tetragonal NbCu4 in I4/m
functional: MS2
remark: doubtful: it includes the strain energy of another functional's geometry
formation energy: 0.1 eV per atom

hexagonal Ti4Mg3 in P6/mmm
functional: PBEsol
formation energy: 0.3 eV per atom

tetragonal La5ScIn2N2 in I4/mmm
functional: SCAN+rVV10
formation energy: -1.1 eV per atom

trigonal PbSn2SSe2 in P-3m1
functional: LDA
remark: doubtful: it includes the strain energy of another functional's geometry
formation energy: -0.5 eV per atom

MgSc3O in Pm-3m
functional: TM
formation energy: -1.3 eV per atom

orthorhombic HfZr2Ti3Nb3Ga3 in Cmm2
functional: PET-OMAD-S (machine-learned potential)
formation energy: -0.3 eV per atom

tetragonal La2NiN2 in I4/mmm
functional: TM
formation energy: -1.2 eV per atom

hexagonal ScTlSe2 in P63/mmc
functional: PBEsol
formation energy: -1.2 eV per atom